First-principles data

Q: What does r2SCAN meta-GGA give for Cu$_{5}$MgZn$_{7}$ (space group No. 44)?
A: The smallest copper–copper separation d$_{min}$ is 2.45 Å, the nearest-neighbour Cu–Zn distance is 2.46 Å and the nearest-neighbour Mg–Zn distance is 2.83 Å.

Task: estimate the r2SCAN meta-GGA result for Cs$_{3}$O$_{8}$P$_{2}$Y (space group No. 4).
Answer: nearest-neighbour P–O distance 1.52 Å, nearest-neighbour Y–O distance 2.19 Å and nearest-neighbour Cs–O distance 2.94 Å

Q: What does r²SCAN+rVV10 give for GeS$_{3}$Tl$_{2}$ (space group No. 12)?
A: The nearest-neighbour Ge–S distance is 2.18 Å and the nearest-neighbour Tl–S distance is 3.10 Å.

Q: What does r2SCAN meta-GGA give for Sc4Ta2C3S3 (space group C2/c)?
A: The nearest-neighbour Ta–C distance is 2.18 Å, the nearest-neighbour Sc–C distance is 2.32 Å and the nearest-neighbour Sc–S distance is 2.60 Å.